Calculated properties

Formula & System & Theory & Remark & Result \\
\hline
Si(111) with every top Si atom bearing a single H & etch step (*Si)SiBr3 + Br2(g) → *SiBr + SiBr4(g) (Br2 breaking the last Si-Si back bond), 1.15 nm² supercell & r²SCAN+rVV10 & - & Si-Br distance at the transition state (a bond that the reaction forms, shorter of two) 2.87 Å; Si-Br distance at the transition state (a bond that the reaction forms, longer of two) 4.60 Å; Br···Br separation in the transition state, a bond that is broken 2.47 Å; Si···Si separation in the transition state, a bond that is broken 2.81 Å; lower bound on the imaginary frequency of the transition state 64 1/cm \\
amorphous SiO2 with 4.1 OH per nm² & etch step (*O)2SiF2 + HBr(g) → (*O)SiBrF2 + *OH (HBr breaking the Si-O back bond; once the site has reacted with 1 HF), at the Si that starts bonded to F at 1.57, F at 1.58, O at 1.60 and O at 1.61 Å, whose 1.61 Å bond breaks, 1.45 nm² cell & r²SCAN+rVV10 & one patch of a glass that a learned potential made; one site of one small amorphous model; the surface is metastable, as it has a lower form & Si-Br distance at the transition state (a bond that the reaction forms) 2.76 Å; O-H distance at the transition state (a bond that the reaction forms) 1.08 Å; scissile Br–H bond length in the transition structure 1.90 Å; scissile Si–O bond length in the transition structure 1.74 Å \\